When TiN(001)/TeO2(101) is calculated with r2SCAN+rVV10, the vertical distance across the interface is 1.88 angstrom. When Au(001)/Nb2O5(110) is calculated with r2SCAN+rVV10, the vertical distance across the interface is 2.26 angstrom. When Ru(0001)/brookite-type TiO2(001) is calculated with r2SCAN+rVV10, the vertical distance across the interface is 2.06 angstrom. When Cu(111)/KMgF3(110) is calculated with r2SCAN+rVV10, the vertical distance across the interface is 2.13 angstrom. We ran r2SCAN+rVV10 on Ag(111)/corundum-type Al2O3(01−12) and found that its vertical distance across the interface is 2.38 angstrom. When Nb(110) on YF3(001) (β-YF3 structure) is calculated with r2SCAN+rVV10, the vertical distance across the interface is 2.17 angstrom. We ran r2SCAN+rVV10 on Ru(0001)/YVO4(100) and found that its vertical distance across the interface is 1.96 angstrom. We ran r2SCAN+rVV10 on Rh(111)/rutile-type SiO2(100) and found that its vertical distance across the interface is 2.76 angstrom. When Ir(111)/ZrSiO4(100) is calculated with r2SCAN+rVV10, the vertical distance across the interface is 2.00 angstrom. We ran r2SCAN+rVV10 on TiN(001)/Y2Si2O7(111) and found that its vertical distance across the interface is 1.87 angstrom. When Ru(0001)/YAlO3(010) is calculated with r2SCAN+rVV10, the vertical distance across the interface is 2.02 angstrom. When Os(0001) on AlF3(10−10) (rhombohedral trifluoride structure) is calculated with r2SCAN+rVV10, the vertical distance across the interface is 2.56 angstrom. We ran r2SCAN+rVV10 on Ba(110) on SiC(110) (zinc blende structure) and found that its vertical distance across the interface is 2.10 angstrom. We ran r2SCAN+rVV10 on Rh(111) on ZrO2(001) (tetragonal zirconia structure) and found that its vertical distance across the interface is 1.94 angstrom. When Ir(111)/La2O3(0001) is calculated with r2SCAN+rVV10, the vertical distance across the interface is 2.26 angstrom. When Li(110)/CaF2(111) is calculated with r2SCAN+rVV10, the vertical distance across the interface is 2.19 angstrom. We ran r2SCAN+rVV10 on Nb(110)/ZrSi(210) and found that its vertical distance across the interface is 1.97 angstrom. We ran r2SCAN+rVV10 on Mo(110) on ZnF2(110) (rutile structure) and found that its vertical distance across the interface is 1.78 angstrom. When Rh(001)/AlN(10−10) is calculated with r2SCAN+rVV10, the vertical distance across the interface is 1.94 angstrom. We ran r2SCAN+rVV10 on Cu(001)/zinc blende-type SiC(110) and found that its vertical distance across the interface is 1.84 angstrom. We ran r2SCAN+rVV10 on CuAu(101)/baddeleyite-type HfO2(−111) and found that its vertical distance across the interface is 1.96 angstrom. We ran r2SCAN+rVV10 on Rh(001)/KBr(110) and found that its vertical distance across the interface is 2.50 angstrom. We ran r2SCAN+rVV10 on TiN(001)/LiF(001) and found that its vertical distance across the interface is 2.22 angstrom. We ran r2SCAN+rVV10 on Cu(111)/rutile-type SiO2(110) and found that its vertical distance across the interface is 1.99 angstrom.